First-principles data

Task: estimate the VASP (PBE) result for Au deposited on Pd(100) at 290 K and 0.001 ML/s.
Answer: descent barrier 0.497 eV, log10 of the islands per cm² 12.50, seed left bare at 1 ML 1.61 % and atoms swapped into the seed 0.0 %

Q: What does r²SCAN give for YMgGeH (P-6m2)?
A: The volume is 16.9 Å³ per atom.

Task: estimate the r2SCAN, against HSE06's band edges result for a nitrogen substitutional on oxygen in KTl3UO5 (P21/m).
Answer: defect's donor level, below the conduction-band bottom 2.15 eV, dopant acceptor level above the valence-band top 0.75 eV and defect's deepest level, from the nearer band edge 0.75 eV

Task: estimate the DD-RSH-CAM with spin-orbit coupling result for BaAl2Se4 (Cccm).
Answer: computed excess of the least direct gap over the band gap by DD-RSH-CAM 0.21 eV

Q: What does GGA-PBE give for LiLa2Ir (Fm-3m)?
A: The volume is 24.5 Å³ per atom.

Task: estimate the r²SCAN result for ordered Ge0.75Si0.25O2 (P21/c).
Answer: formation energy -2.07 eV per atom

Q: What does r²SCAN give for the Ba2CuSi (1 0 3) surface (Pmmn)?
A: The work function is 2.77 eV.

Task: estimate the r2SCAN+rVV10 result for defect chalcopyrite ZnGa2Se4 (I-4).
Answer: density 5.20 g/cm³, energy above competing phases -28 meV/atom and cohesive energy 3.40 eV/atom
As measured, it has a density of 5.21 g/cm³ (defect chalcopyrite, structure assignment uncertain).